First-principles data

We ran DFT (PBEsol) on ordered Ga0.4In0.6N [C2/m] and found that its formation energy from the elements is 0.06 eV per atom. When Cu4Fe3 [R3] is calculated with DFT (PBEsol), the formation energy from the elements is 0.16 eV per atom. When Pb2CdSeO6 [Fm-3m] is calculated with SCAN, the formation energy from the elements is -1.00 eV per atom. We ran mBEEF on Ag3RuNb2 [P6_3/mmc] and found that its formation energy from the elements is 0.50 eV per atom.